When Ca1 N4 Sr1 (space group #123) is calculated with DFT-r2SCAN, the largest local moment is 0.27 μB, the μ0M is 0.00 T and the magnitude of the spin polarisation P at the Fermi energy is 52 %.

We ran Boltzmann equation in r²SCAN on Mg1 O2 Zn1 (space group #33) (temperature: 300) and found that its Tr(κL)/3 at room temperature from DFT (r2SCAN) and the Boltzmann transport equation is 25.66 W/m·K, its r2SCAN phonon thermal conductivity κph in the direction of poorest heat conduction at room temperature is 24.1 W/m·K, its ratio of largest to smallest principal lattice thermal conductivity at room temperature from the phonon Boltzmann equation at the r²SCAN level is 1.19, its r2SCAN Boltzmann-equation mean phonon linewidth relative to frequency at room temperature is 0.86 % and its wave-like tunneling fraction of the lattice thermal conductivity at room temperature from the Boltzmann transport equation with r2SCAN is 0.99 %.

We ran HSEsol on Cd1 Te4 Zn3 (space group #215) and found that its theoretical minimum direct energy gap is 1.96 eV, its theoretical Eg (with SOC) is 1.65 eV, its volumetric mass density is 5.78 g cm⁻³ and its ΔE vs. competing phases is 9 meV atom⁻¹.

When Ba1 Sn19 Sr3 Zn4 (space group #146) is calculated with r²SCAN+rVV10, the volume per atom is 30.5 A^3/atom.